Simulation summary

Calculations on the (100) surface plane of intermetallic CuCdIn₄ (space group #124) with r2SCAN yield an adsorption energy of intact CO₂ (r²SCAN) of -0.09 eV.